crystal, system, method, remark, EB(Hf 4f7/2) − EB(substrate Hf 4f7/2) [eV]
"bare, unpassivated (-111) surface of the monoclinic polymorph of HfO2", "surface Hf atom (bonded to 6 O, and to Cl of the adsorbate; 1.3 Å below the adsorbate-free surface's top heavy atom; one of 3 alike) beside reacted SiMe2Cl2 (split into C2H6ClSi (on Hf and O) and Cl (on Hf)), coverage 0.76 per nm²", PBEsol ΔSCF on r2SCAN+rVV10 geometries, "its lab check passed, but had no case like this; other products may be lower; less sure for a transition metal in a compound", 0.13